compound & space group & system & theory & remark & result \\
\hline
tetragonal SnGeSi6 & I-4 & - & hybrid DFT (HSE06) & - & effective mass of electrons 0.26 mₑ \\
monoclinic CoPt2Ni8 & C2/m & +1% biaxial strain in the (010) plane & DFT (PBEsol) & - & D(E) averaged from about 0.4 eV below to about 0.4 eV above EF 1.387 states/eV per atom; spin polarisation of the electronic states near the Fermi level -58.20 %; maximum local spin moment 1.887 Bohr magnetons; strain energy 1.860 meV/atom; average in-plane stress (tensile positive) 2.495 GPa \\
monoclinic NbP2 & C2/m & -3% biaxial strain in the (010) plane & r2SCAN+rVV10 & - & strain energy 38.24 meV/atom; average in-plane stress (tensile positive) -12.88 GPa \\
tetragonal AuHg4 & I4/mmm & - & DFT (PBEsol) & - & mass density 15.59 g/cm³; mean nearest-neighbor separation 3.019 Å; lattice parameter a 3.102 Å; lattice parameter c 22.12 Å; avg. NN distance at the Hg site (12 neighbors) 3.139 Å \\
cubic Co7Cu & Fm-3m & - & BEEF-vdW & - & net spin moment 1.47 μ_B/atom \\
monoclinic Bi4Te4SeS & P2/m & - & PET-OMat-S+D3(BJ) (machine-learned potential) & - & cell volume per atom 31.1 Å^3/atom \\
tetragonal Sc2VPO8 & I-4m2 & at 3 GPa & DFT (r2SCAN) & - & effective mass of electrons 1.60 mₑ \\
Ba3Au2Zn2P4 & P-3m1 & - & HSE03 & - & computed band-gap energy 0.00 eV \\
rhombohedral Sn4S6SeTe & R3m & - & DFT (PBEsol) & - & cell volume per atom 24.6 Å^3/atom \\
hexagonal CaZnGe & P63/mmc & - & OFR2 & - & E_f -0.58 eV atom⁻¹ \\
rhombohedral Hf3PtS4Te4 & R3m & - & BEEF-vdW & - & D(E) averaged from about 0.4 eV below to about 0.4 eV above EF 0.183 states/eV per atom \\
triclinic C6H8B2O4 & P-1 & +2.4% biaxial strain in the (010) plane & HSE06+D3 & - & computed minimum vertical band gap 4.487 eV; strain energy 0.632 meV/atom; average in-plane stress (tensile positive) 0.703 GPa \\
tetragonal Ag4Zn3 & I4/mmm & - & MACE-MPA-0 (machine-learned potential) & doubtful: it relaxed to a cell whose proportions differ from the given one's by over 8%; without LO-TO splitting & highest-frequency Γ mode without LO–TO splitting 151 cm-1 \\
tetragonal TaAgCu & P4/nmm & - & optB88-vdW & doubtful: it includes the strain energy of another functional's geometry & E_f 0.06 eV atom⁻¹ \\
Ir2Te & P63/mmc & - & hybrid DFT (HSE06) & - & E_f 0.26 eV atom⁻¹ \\
orthorhombic Ge4SeTe3 & Pmc21 & +1.5% biaxial strain in the (001) plane & rev-vdW-DF2 & - & strain energy 3.903 meV/atom; average in-plane stress (tensile positive) 1.538 GPa \\
cubic MgNbRh2 & Fm-3m & on the lattice of MgNbFe2 & TPSS & - & D(E) averaged from about 0.2 eV below to about 0.2 eV above EF 0.809 states/eV per atom; ⟨vF⟩ 2.776 10⁵ m/s \\
monoclinic Ga2SeSTe & Cc & - & DFT (PBEsol) & - & directional harmonic mean hole mass ⟨1/mh*⟩⁻¹ 0.457 mₑ; 50th-percentile optical transition energy 4.692 eV \\
triclinic NF & P-1 & - & rev-vdW-DF2 & doubtful & mass density 1.679 g/cm³; lattice parameter a 3.723 Å; b lattice parameter 3.770 Å; lattice parameter c 4.750 Å \\
triclinic Ta3NbO10 & P1 & -3% uniaxial strain along [100] & evGW0@r2SCAN & - & computed minimum vertical band gap 4.776 eV \\
tetragonal CuPTe3 & P42/mnm & -1.5% biaxial strain in the (001) plane & MACE-MPA-0 (machine-learned potential) & - & strain energy 0.796 meV/atom; average in-plane stress (tensile positive) -0.315 GPa \\
hexagonal LuCl3 & P63/m & on the lattice of LuBr3 & optB88-vdW & - & computed band-gap energy 3.85 eV \\
triclinic CdGaAlSe2TeS & P1 & - & PET-OMAD-S+D3(BJ) (machine-learned potential) & - & lowest ω_opt(Γ) (< 0 if imaginary) 36.01 cm-1 \\
rhombohedral Pb2Mg2S3Se & R3m & - & DFT (PBEsol) & - & cell volume per atom 22.2 Å^3/atom \\
monoclinic BaSrZr2As4O16 & C2/m & +3.6% shear strain between [010] and [001] & DFT (PBEsol) & - & strain energy 1.725 meV/atom; τ_shear 0.991 GPa \\
triclinic Mg4TiSnO8 & P-1 & -1.5% biaxial strain in the (001) plane & hybrid DFT (HSE06) & - & computed band-gap energy 4.35 eV \\
trigonal CaK2Se2 & P-3m1 & +1.6% biaxial strain in the (10-10) plane & MS0 & - & effective mass of electrons 0.30 mₑ \\
trigonal Ba2CN2H2 & P-3m1 & - & RPA@r2SCAN & - & E_f -0.72 eV atom⁻¹ \\
triclinic W2MoSe3STe2 & P1 & P1 order with 46% unlike pairs & r2SCAN+D3(BJ) & doubtful & effective mass of electrons 0.61 mₑ \\
trigonal HfSn2PtS8 & P3m1 & - & rev-vdW-DF2 & - & onset of the high-absorption region (α ≥ 10/μm) 1.748 eV; R(589 nm) 39.16 %; n at 589 nm 3.998; absorption index k at 589 nm 1.142; n at 193 nm 2.502; absorption index k at 193 nm 2.257 \\
Fe3Ni5 & R-3m & at 2.5 GPa & DFT (r2SCAN) & - & D(E) averaged from about 0.2 eV below to about 0.2 eV above EF 0.810 states/eV per atom; spin polarisation of the electronic states near the Fermi level -66.00 %; maximum local spin moment 2.904 Bohr magnetons \\
orthorhombic DyNiAl2 & Cmcm & - & DFT (r2SCAN) & - & net spin moment 1.29 μ_B/atom \\